{"formula": "Ag2ZnGe", "sg": "F-43m", "xc": "PET-OMat-S (machine-learned potential)", "frequency of the lowest Γ-point optical mode (negative values denote imaginary frequencies) [1/cm]": 58.81}